Simulation summary

At the r²SCAN level, orthorhombic GaH$_{4}$K in Pnma, #62 shows an energy to give off H2 of 0.31 eV per molecule and a mass that the first step gives off as H2 of 1.79 %.
At the r²SCAN level, NaCaIrH6 in F-43m shows an energy to give off H2 of 1.55 eV per molecule and a mass that the first step gives off as H2 of 1.67 %.
At the r²SCAN level, orthorhombic AlBaH$_{6}$Na in Pnma, #62 shows an energy to give off H2 of 0.62 eV per molecule and a mass that the first step gives off as H2 of 0.78 %.
At the r²SCAN level, NaMgRhH6 in F-43m shows an energy to give off H2 of 0.53 eV per molecule and a mass that the first step gives off as H2 of 1.29 %.
According to r²SCAN, hexagonal H$_{9}$Ir$_{2}$Rb$_{3}$ in P6$_{3}$/mmc, #194 has an energy to give off H2 of 0.71 eV per molecule and a mass that the first step gives off as H2 of 0.47 %.
At the r2SCAN+rVV10 level, tetragonal H$_{4}$Li$_{2}$Mg in P4$_{1}$22, #91 (remark: the crystal is unstable) shows an energy to give off H2 of 0.74 eV per molecule.
According to r²SCAN, cubic AlH$_{6}$LiNa$_{2}$ in Fm$\bar{3}$m, #225 has an energy to give off H2 of 0.62 eV per molecule and a mass that the first step gives off as H2 of 3.52 %.